We ran r2SCAN+rVV10 on I4/mmm In(001) on Im-3m Ra(100) and found that its interfacial work of separation is 1.53 J/m^2, its shortest interatomic distance across the interface is 3.77 Å and its work function difference (In minus Ra) is 1.64 eV. We ran r2SCAN+rVV10 on Cmcm HfSi2(001) on Fm-3m Cu(100), fit 4 and found that its interfacial work of separation is 2.98 J/m^2, its shortest interatomic distance across the interface is 2.23 Å and its work function difference (HfSi2 minus Cu) is -0.211 eV. We ran r2SCAN+rVV10 on a film of Li(100) on rock-salt NbN(100) and found that its interfacial work of separation is 1.61 J/m^2, its shortest interatomic distance across the interface is 1.94 Å and its work function difference (Li minus NbN) is 0.157 eV. When Fm-3m HfB12(111) on C2/c ZnSiO3(100) is calculated with r2SCAN+rVV10, the shortest interatomic distance across the interface is 1.41 Å. When a film of Hf2S(0001) on Mg2PN3(100) is calculated with r2SCAN+rVV10, the shortest interatomic distance across the interface is 2.20 Å and the interfacial dipole energy is 2.83 eV. When a film of MgAs4(101) on ZnO(11-20), coincidence cell 2 is calculated with r2SCAN+rVV10, the interfacial work of separation is 1.04 J/m^2, the shortest interatomic distance across the interface is 1.90 Å and the interfacial dipole energy is -0.425 eV. We ran r2SCAN+rVV10 with HSE06 band edges on Sb(0001) on ThO2(110) (fluorite structure) and found that its electron Schottky barrier is 4.78 eV. When the interface of InP with ZnxCd1−xSe (x = 0.625) grown on InP(110) is calculated with HSE06 with spin–orbit coupling, the valence-band edge of InP above that of Zn0.625Cd0.375Se is 0.407 eV, the theoretical band gap of InP is 1.38 eV and the theoretical band gap of Zn0.625Cd0.375Se is 1.76 eV. We ran r2SCAN on monoclinic Fe3Co7 in C2/m and found that its max. atomic moment is 3.01 μ_B, its magnetisation μ_0M is 2.28 T, its magnitude of the spin polarization at the Fermi level is 62 % and its energy gain of the FM state over the most stable alternative spin configuration is 161 meV per magnetic atom. Measurements on Fe3Co7 (Im-3m) find a saturation magnetisation of 1.933 T (298 K). We ran r2SCAN on tetragonal Ca3Hg2(211) surface in P4/mbm and found that its electron work function is 3.02 eV. When amorphous Ba0.8Zr0.2O1.2 on GaN is calculated with r2SCAN with hybrid band edges (remark: a learned potential made the glass), the valence band offset (barrier for holes) is 0.147 eV. We ran r2SCAN with HSE06 band edges on a PdSi/GaSb(100) Schottky contact (remark: this method failed a lab check: a barrier's change between two contacts on one III–V crystal; this method failed a lab check: a barrier's change between two nitrides or other such compounds on Si or Ge) and found that its electron Schottky barrier is 0.518 eV and its hole Schottky barrier is 0.0193 eV.